Calculated properties

Task: estimate the LAK on r²SCAN+rVV10 geometries result for 2H-WS2 (P63/mmc) with Nb on 12.5% of the W sites (2.3×10²¹ cm⁻³) (bulk layered crystal, periodic array of neutral dopants, at the undoped r2SCAN+rVV10 lattice, no spin-orbit coupling) (remark: not checked against measurements).
Answer: mean energy of the Nb d level in the conduction band (above the valence band edge) 2.71 eV, bottom of the Nb d level in the conduction band (above the valence band edge) 2.25 eV, top of the Nb d level in the conduction band (above the valence band edge) 3.20 eV, filling of the Nb d level in the conduction band 0.0 % and share on Nb of the Nb d level in the conduction band 38 %